crystal  case  functional  remark  result
CO adsorbed on bare Si(111), with adatoms and rest atoms (2×2)  coverage 0.65 per nm², intact  r2SCAN+rVV10  at best metastable, as a reacted form is lower in r2SCAN+rVV10  shortest C(adsorbate)-Si(surface) bond length 1.88 angstrom; largest change in d(C–O) from the free to the adsorbed molecule 0.012 angstrom
cyclo[CCHCHCHCH] adsorbed on Si-terminated Mo3Si(110) precovered with 20.7 Si per nm²  1.35 nm² cell  rev-vdW-DF2  the surface itself rearranges; the layer rearranges into a lower form than its reference; an adsorbed state may be short-lived; the layer is metastable  shortest adsorbate-to-substrate C–Si bond distance 1.87 angstrom; max. C-C bond length (adsorbate) 1.50 angstrom; maximum C-H bond length within the adsorbate 1.10 angstrom
CH2CHCH2 on Si-terminated MnP-type RhSi(011) (cell axes b < a < c) pre-covered with 15.2 Si/nm²  1.58 nm² cell  rev-vdW-DF2  -  shortest adsorbate-to-substrate C–Si bond distance 1.91 angstrom; maximum C-H bond length within the adsorbate 1.11 angstrom; C–C bond length in the adsorbate 1.55 angstrom
CH/TaSi2(10-12) (Si-terminated, Si precoverage 7.9 nm⁻²)  1.53 nm² cell  rev-vdW-DF2  -  shortest adsorbate-to-substrate C–Si bond distance 1.89 angstrom; adsorbate C–H bond length 1.10 angstrom
Pt(CH3)3Cp adsorbed on Si-terminated PtSi(011) (axes b < a < c) precovered with 2.5 H per nm²  1.58 nm² cell  rev-vdW-DF2  -  shortest adsorbate-to-substrate C–Si bond distance 2.15 angstrom; maximum Pt-C bond length within the adsorbate 2.37 angstrom; max. C-C bond length (adsorbate) 1.48 angstrom
hexafluoroacetylacetone (enol) adsorbed on bare β-Si3N4(0001)  coverage 0.67 per nm², intact  r2SCAN+rVV10  the surface is metastable, as it has a lower form; at best metastable, as a reacted form is lower in r2SCAN+rVV10  shortest C(adsorbate)-Si(surface) bond length 1.89 angstrom; shortest O(adsorbate)-Si(surface) bond length 1.71 angstrom; shortest C(adsorbate)-N(surface) bond length 1.43 angstrom
CH3N(CH3)CHCH adsorbed on the Co/Si termination of CoSi2(110)  -  rev-vdW-DF2  -  shortest adsorbate-to-substrate C–Si bond distance 1.86 angstrom; shortest adsorbate-to-substrate C–Co bond distance 2.10 angstrom; C–C bond length in the adsorbate 1.41 angstrom; maximum C-N bond length within the adsorbate 1.46 angstrom
CH2 adsorbed on Ru/Si-terminated CsCl-type RuSi(110) precovered with 8.2 CH3 per nm²  0.97 nm² cell  rev-vdW-DF2  the surface itself rearranges  shortest adsorbate-to-substrate C–Si bond distance 1.84 angstrom; shortest adsorbate-to-substrate C–Ru bond distance 2.15 angstrom; shortest adsorbate-to-substrate H–Ru bond distance 1.94 angstrom; maximum C-H bond length within the adsorbate 1.16 angstrom